reconstructed clean β-Si3N4(0001), one impact of a neutral 50 eV Ar atom, perpendicular impact 0.1 Å from the topmost atom (N), trajectory 0.10 Å from N at the top and 1.47 Å from Si at −0.6 Å relative to the top, substrate T = 0 K, depth referenced to the highest host atom, negative values above it by r2SCAN molecular dynamics (remark: one trajectory, not a mean) => lattice kinetic energy of the slab at time 0.8 fs 0.00 eV, lattice kinetic energy of the slab at time 5 fs 0.00 eV, lattice kinetic energy of the slab at time 9.2 fs 0.05 eV, lattice kinetic energy of the slab at time 13.5 fs 1.15 eV, lattice kinetic energy of the slab at time 19.1 fs 11.54 eV, lattice kinetic energy of the slab at time 27.4 fs 25.93 eV
aminated monoclinic HfO2(001), with 3.8 bridging NH2 and 3.8 bridging OH per nm², after adding 3.8 HF per nm², one impact of a neutral 50 eV Ar atom, incidence ⊥ surface, F 0.12 Å off the incident axis at height 0.3 Å, Hf 1.94 Å off it at depth 0.8 Å, slab T = 0 K, depth from the top host atom (+ below, − above) by r2SCAN molecular dynamics (remark: the total energy wasn't well conserved; one trajectory, not a mean) => lattice kinetic energy of the slab at time 0.8 fs 0.00 eV, lattice kinetic energy of the slab at time 5 fs 0.00 eV, lattice kinetic energy of the slab at time 9.2 fs 0.00 eV, lattice kinetic energy of the slab at time 13.4 fs 0.38 eV, lattice kinetic energy of the slab at time 17.8 fs 8.63 eV, lattice kinetic energy of the slab at time 18.8 fs 12.75 eV
α-quartz SiO2(0001) with 9.7 geminal silanols per nm², one impact of a neutral 50 eV Ar atom, incident along the normal, aimed at a point 0.1 Å from the highest Si atom, on a line that passes 1.36 Å from O at the top and 1.42 Å from O 0.2 Å below the top, slab at 0 K, depths below the host's highest atom, negative above it by r2SCAN molecular dynamics (remark: the total energy wasn't well conserved; one trajectory, not a mean) => lattice kinetic energy of the slab at time 36 fs 27.97 eV, lattice kinetic energy of the slab at time 59.4 fs 19.13 eV, lattice kinetic energy of the slab at time 82 fs 15.70 eV, lattice kinetic energy of the slab at time 104.8 fs 12.12 eV, lattice kinetic energy of the slab at time 127.7 fs 12.87 eV, lattice kinetic energy of the slab at time 149.6 fs 14.40 eV
pristine TiN(100), one impact of a neutral 5 eV F atom, perpendicular impact aimed 0.1 Å from the highest Ti atom, trajectory 0.10 Å from an Ti 0.2 Å deep and 0.10 Å from an N 2.2 Å deep, slab temperature 0 K, depth increasing into the slab from zero at the host's highest atom, negative above it by r2SCAN molecular dynamics (remark: the total energy wasn't well conserved; one trajectory, not a mean) => lattice kinetic energy of the slab at time 1 fs 0.00 eV, lattice kinetic energy of the slab at time 7.9 fs 0.10 eV, lattice kinetic energy of the slab at time 14.3 fs 0.32 eV, lattice kinetic energy of the slab at time 20.6 fs 0.88 eV, lattice kinetic energy of the slab at time 25.7 fs 4.87 eV, lattice kinetic energy of the slab at time 35.4 fs 2.38 eV
Mo(110)-(2×1)-O, 0.5 ML O in threefold hollow sites, one impact of a neutral 25 eV Ar atom, incidence angle 0° from the normal, aiming point displaced 0.1 Å from the centre of the widest gap between the outermost atoms, closest approach of the incident line 1.57 Å to Mo 0.1 Å down and 1.60 Å to Mo 0.1 Å down from the top, substrate temperature 0 K, depths taken below the uppermost host atom, with negative values above it by r2SCAN molecular dynamics (remark: one trajectory, not a mean) => lattice kinetic energy of the slab at time 233 fs 11.01 eV, lattice kinetic energy of the slab at time 359 fs 6.11 eV
initially bare Si(100), with buckled dimers (p(2×2)), after adding 10.2 Cl per nm², one impact of a neutral 25 eV H atom, incident along the normal, aimed at a point 0.1 Å from the highest Si atom, on a line that passes 1.85 Å from Cl 1.0 Å above the top and 0.10 Å from Si at the top, slab at 0 K, depths below the host's highest atom, negative above it by r2SCAN molecular dynamics (remark: the pseudopotentials make the closest collision's repulsion too low; one trajectory, not a mean) => lattice kinetic energy of the slab at time 0.1 fs 0.00 eV, lattice kinetic energy of the slab at time 1 fs 0.00 eV, lattice kinetic energy of the slab at time 2 fs 0.00 eV, lattice kinetic energy of the slab at time 2.9 fs 0.00 eV, lattice kinetic energy of the slab at time 3.9 fs 0.04 eV, lattice kinetic energy of the slab at time 4.6 fs 0.93 eV
monolayer of WSe2, one impact of a neutral 35 eV Ar atom, incident along the normal, aimed at a point 0.1 Å from the middle of the widest gap between the top atoms, on a line that passes 1.81 Å from Se at the top and 1.94 Å from Se at the top, slab at 0 K, depths below the host's highest atom, negative above it by r2SCAN molecular dynamics (remark: one trajectory, not a mean) => lattice kinetic energy of the slab at time 28.4 fs 2.60 eV, lattice kinetic energy of the slab at time 36.9 fs 6.39 eV, lattice kinetic energy of the slab at time 83.9 fs 12.94 eV, lattice kinetic energy of the slab at time 186 fs 8.36 eV, lattice kinetic energy of the slab at time 237.3 fs 9.00 eV, lattice kinetic energy of the slab at time 265.1 fs 19.13 eV
amorphous Al2O3 with fluorine, reconstructed, one impact of a neutral 5 eV H atom, incidence ⊥ surface, F 1.32 Å off the incident axis at height 0.7 Å, Al 1.45 Å off it at depth 0.5 Å, slab T = 0 K, depth from the top host atom (+ below, − above) by r2SCAN molecular dynamics (remark: one trajectory, not a mean; a learned potential made the glass) => lattice kinetic energy of the slab at time 77.2 fs 0.44 eV